First-principles data

| Crystal | Space group | Case | Theory | Result |
|---|---|---|---|---|
| CuHg2AlTe4 | No. 31 | Sn-on-Al substitution (Sn_{Al}), substituted fraction x = 1/4 | SevenNet-0 (machine-learned potential) | substitution energy 0.76 eV |
| Pb4SnS4Se | No. 12 | neutral H interstitial (H_{i}), 30-atom host supercell | HSE06 | calculated widest gap near the Fermi level 0.529 eV; calculated gap between filled and empty levels 0.000 eV |